Simulation summary

Q: What does DFT (r2SCAN) give for CsBiUO6 (Imma)?
A: The DOS effective mass md* of the conduction band is 1.7 m₀, the 300 K effective density of conduction-band states NC is 5.7e+19 per cm³, the ΔE to next CB is 0.66 eV, the mh* is 1.5 m₀, the valence-band density-of-states effective mass is 1.5 m₀ and the hole effective density of states (Nv) at 300 K is 4.7e+19 per cm³.

Task: estimate the DFT (r2SCAN) result for Li3S8Sc3Zr (R-3m).
Answer: DOS effective mass md* of the conduction band 0.85 m₀, 300 K effective density of conduction-band states NC 2e+19 per cm³, ΔE to next CB 0.04 eV, mh* 0.80 m₀, valence-band density-of-states effective mass 2.3 m₀ and hole effective density of states (Nv) at 300 K 8.5e+19 per cm³

Task: estimate the DFT (r2SCAN) result for Na2ZrGe2O7 (P-1).
Answer: DOS effective mass md* of the conduction band 0.49 m₀, 300 K effective density of conduction-band states NC 8.6e+18 per cm³, ΔE to next CB 0.99 eV, mh* 5.3 m₀, valence-band density-of-states effective mass 7.3 m₀ and hole effective density of states (Nv) at 300 K 4.9e+20 per cm³

Task: estimate the DFT (r2SCAN) result for HPRaZn (P3m1).
Answer: DOS effective mass md* of the conduction band 0.36 m₀, 300 K effective density of conduction-band states NC 5.5e+18 per cm³, ΔE to next CB 2.27 eV, mh* 0.84 m₀, valence-band density-of-states effective mass 1.9 m₀ and hole effective density of states (Nv) at 300 K 6.6e+19 per cm³

Task: estimate the DFT (r2SCAN) result for AgSbS2 (silver antimony disulfide) (Fdd2).
Answer: DOS effective mass md* of the conduction band 1.8 m₀, 300 K effective density of conduction-band states NC 5.9e+19 per cm³, ΔE to next CB 0.00 eV, mh* 0.25 m₀, valence-band density-of-states effective mass 0.37 m₀ and hole effective density of states (Nv) at 300 K 5.7e+18 per cm³

Task: estimate the r2SCAN+U result for orthorhombic chromium(III) molybdate.
Answer: DOS effective mass md* of the conduction band 8.2 m₀, 300 K effective density of conduction-band states NC 5.9e+20 per cm³, energy offset of the next same-spin conduction band 0.00 eV, mh* 39 m₀, valence-band density-of-states effective mass 16 m₀ and hole effective density of states (Nv) at 300 K 1.6e+21 per cm³

Q: What does DFT (r2SCAN) give for CsF9Pu3 (Amm2)?
A: The DOS effective mass md* of the conduction band is 14 m₀, the 300 K effective density of conduction-band states NC is 1.3e+21 per cm³, the energy offset of the next same-spin conduction band is 0.00 eV, the separation between the spin-up and spin-down conduction band minima is 0.29 eV, the mh* is 3.1 m₀ and the valence-band density-of-states effective mass is 2.8 m₀.

Task: estimate the DFT (r2SCAN) result for BaSeO3 (R3c).
Answer: DOS effective mass md* of the conduction band 1.6 m₀, 300 K effective density of conduction-band states NC 4.9e+19 per cm³, ΔE to next CB 0.00 eV, mh* 1.2 m₀, valence-band density-of-states effective mass 1.1 m₀ and hole effective density of states (Nv) at 300 K 2.9e+19 per cm³

Q: What does DFT (r2SCAN) give for Cu2IrLi2O6 (C2/m)?
A: The DOS effective mass md* of the conduction band is 3.8 m₀, the 300 K effective density of conduction-band states NC is 1.8e+20 per cm³, the energy offset of the next same-spin conduction band is 0.09 eV, the mh* is 2.8 m₀, the valence-band density-of-states effective mass is 3.3 m₀ and the hole effective density of states (Nv) at 300 K is 1.5e+20 per cm³.

Task: estimate the DFT (r2SCAN) result for CdK2O6Pt2 (C2/m).
Answer: DOS effective mass md* of the conduction band 3.2 m₀, 300 K effective density of conduction-band states NC 1.4e+20 per cm³, ΔE to next CB 0.42 eV, mh* 2.3 m₀, valence-band density-of-states effective mass 2.9 m₀ and hole effective density of states (Nv) at 300 K 1.2e+20 per cm³

Q: What does r2SCAN+U give for EuNiO6SrW (F-43m)?
A: The DOS effective mass md* of the conduction band is 7.8 m₀, the 300 K effective density of conduction-band states NC is 5.5e+20 per cm³, the energy offset of the next same-spin conduction band is 0.05 eV, the mh* is 34 m₀, the valence-band density-of-states effective mass is 17 m₀ and the hole effective density of states (Nv) at 300 K is 1.7e+21 per cm³.

Task: estimate the DFT (r2SCAN) result for AsBaO5Pd (C2/c).
Answer: DOS effective mass md* of the conduction band 3.6 m₀, 300 K effective density of conduction-band states NC 1.7e+20 per cm³, energy offset of the next same-spin conduction band 2.20 eV, mh* 3.4 m₀, valence-band density-of-states effective mass 5.0 m₀ and hole effective density of states (Nv) at 300 K 2.8e+20 per cm³

Q: What does r2SCAN+U give for AcNiReO6 (P312)?
A: The DOS effective mass md* of the conduction band is 0.67 m₀, the 300 K effective density of conduction-band states NC is 1.4e+19 per cm³, the energy offset of the next same-spin conduction band is 0.53 eV, the separation between the spin-up and spin-down conduction band minima is 0.07 eV, the mh* is 4.4 m₀ and the valence-band density-of-states effective mass is 4.0 m₀.

Q: What does DFT (r2SCAN) give for Hf2O7Pm2 pyrochlore?
A: The DOS effective mass md* of the conduction band is 0.67 m₀, the 300 K effective density of conduction-band states NC is 1.4e+19 per cm³, the ΔE to next CB is 0.83 eV, the mh* is 1.5 m₀, the valence-band density-of-states effective mass is 3.9 m₀ and the hole effective density of states (Nv) at 300 K is 1.9e+20 per cm³.

Q: What does DFT (r2SCAN) give for Se3SiY (P2_1/c)?
A: The DOS effective mass md* of the conduction band is 4.1 m₀, the 300 K effective density of conduction-band states NC is 2.1e+20 per cm³, the ΔE to next CB is 0.00 eV, the mh* is 0.93 m₀, the valence-band density-of-states effective mass is 1.2 m₀ and the hole effective density of states (Nv) at 300 K is 3.2e+19 per cm³.

Q: What does r2SCAN+rVV10 give for Cl6CuInK2 (Fm-3m)?
A: The DOS effective mass md* of the conduction band is 0.28 m₀, the 300 K effective density of conduction-band states NC is 3.6e+18 per cm³, the ΔE to next CB is 3.60 eV, the mh* is 1.2 m₀, the valence-band density-of-states effective mass is 6.7 m₀ and the hole effective density of states (Nv) at 300 K is 4.4e+20 per cm³.